First-principles data

formula	space group	theory	result
LaMgPd	#189	r2SCAN	root-mean-square displacement of La along one axis at 0 K 0.040 angstrom; root-mean-square displacement of Mg along one axis at 0 K 0.062 angstrom; root-mean-square displacement of Pd along one axis at 0 K 0.047 angstrom
Cu₂HgGeSe₃S	#8	r2SCAN	root-mean-square displacement of Cu along one axis at 0 K 0.055 angstrom; root-mean-square displacement of Hg along one axis at 0 K 0.045 angstrom; root-mean-square displacement of Ge along one axis at 0 K 0.042 angstrom; root-mean-square displacement of Se along one axis at 0 K 0.043 angstrom; root-mean-square displacement of S along one axis at 0 K 0.051 angstrom
Mg14CdZnO16	P4/mmm	r2SCAN	root-mean-square displacement of Mg along one axis at 0 K 0.048 angstrom; root-mean-square displacement of Cd along one axis at 0 K 0.032 angstrom; root-mean-square displacement of Zn along one axis at 0 K 0.040 angstrom; root-mean-square displacement of O along one axis at 0 K 0.052 angstrom
Mo₅As₄	#87	r2SCAN	root-mean-square displacement of Mo along one axis at 0 K 0.032 angstrom; root-mean-square displacement of As along one axis at 0 K 0.036 angstrom
Ta₆Zn₇	#166	r2SCAN	root-mean-square displacement of Ta along one axis at 0 K 0.028 angstrom; root-mean-square displacement of Zn along one axis at 0 K 0.039 angstrom
SrGeV2O8	C2/c	r2SCAN	root-mean-square displacement of Sr along one axis at 0 K 0.043 angstrom; root-mean-square displacement of Ge along one axis at 0 K 0.035 angstrom; root-mean-square displacement of V along one axis at 0 K 0.038 angstrom; root-mean-square displacement of O along one axis at 0 K 0.060 angstrom
BaCaMgAs₂	#36	r²SCAN+rVV10	root-mean-square displacement of Ba along one axis at 0 K 0.042 angstrom; root-mean-square displacement of Ca along one axis at 0 K 0.052 angstrom; root-mean-square displacement of Mg along one axis at 0 K 0.058 angstrom; root-mean-square displacement of As along one axis at 0 K 0.044 angstrom
Ca₃Ga₄O₉	#35	r2SCAN	root-mean-square displacement of Ca along one axis at 0 K 0.050 angstrom; root-mean-square displacement of Ga along one axis at 0 K 0.038 angstrom; root-mean-square displacement of O along one axis at 0 K 0.058 angstrom
beta-Mn-type Pd₃Ag₂S	-	r2SCAN	root-mean-square displacement of Pd along one axis at 0 K 0.044 angstrom; root-mean-square displacement of Ag along one axis at 0 K 0.044 angstrom; root-mean-square displacement of S along one axis at 0 K 0.047 angstrom
LiMn(CO₃)₂	#2	r²SCAN+U	root-mean-square displacement of Li along one axis at 0 K 0.098 angstrom; root-mean-square displacement of Mn along one axis at 0 K 0.040 angstrom; root-mean-square displacement of C along one axis at 0 K 0.050 angstrom; root-mean-square displacement of O along one axis at 0 K 0.057 angstrom
NaLiS	#129	r2SCAN	root-mean-square displacement of Na along one axis at 0 K 0.073 angstrom; root-mean-square displacement of Li along one axis at 0 K 0.085 angstrom; root-mean-square displacement of S along one axis at 0 K 0.055 angstrom
Sr₆ScAl(BO₃)₆	#148	r2SCAN	root-mean-square displacement of Sr along one axis at 0 K 0.040 angstrom; root-mean-square displacement of Sc along one axis at 0 K 0.041 angstrom; root-mean-square displacement of Al along one axis at 0 K 0.043 angstrom; root-mean-square displacement of B along one axis at 0 K 0.052 angstrom; root-mean-square displacement of O along one axis at 0 K 0.057 angstrom